crystal	symmetry	theory	magnetic moment [μB per atom]
CuCrSnSe4	No. 74	DFT (r2SCAN)	0.00
Sc2FeAuC	P4/mmm	DFT (r2SCAN)	0.00
La6ScIn2	No. 12	DFT (r2SCAN)	0.00
NaU3O8	No. 189	r2SCAN+U	0.00
La2Fe6Co6P7	No. 174	DFT (r2SCAN)	0.18
HgRuBr6	C2/m	r2SCAN+rVV10	0.00
pyrochlore Lu2Ir2O7	-	DFT (r2SCAN)	0.18
CoInZrSe3	Cmcm	DFT (r2SCAN)	0.00
Mg6AlS8	No. 225	DFT (r2SCAN)	0.00
EuCoN3	No. 12	DFT (r2SCAN)	0.00
NaMo6Br13	No. 2	r2SCAN+U+rVV10	0.00
KGaPu2Cl8	No. 10	r2SCAN+U	0.00
Na4NpO5	No. 87	DFT (r2SCAN)	0.00
Co6RhPt	No. 187	DFT (r2SCAN)	1.56
CaTi2O4	No. 88	r2SCAN+U	0.00
BaYIn	No. 129	DFT (r2SCAN)	0.00
SrY2Ga2	No. 127	DFT (r2SCAN)	0.00
Ba2CeUAs4	No. 10	r2SCAN+rVV10	0.00
Li4Y3USe8	No. 166	DFT (r2SCAN)	0.00
Ba2AmIrO6	No. 225	DFT (r2SCAN)	0.40
Fe2PSe3	No. 6	DFT (r2SCAN)	0.00
Y2Sc2Si2N	No. 139	DFT (r2SCAN)	0.12
V6NiGe	Pm-3	DFT (r2SCAN)	0.39
Ti5VPd4	No. 123	DFT (r2SCAN)	0.11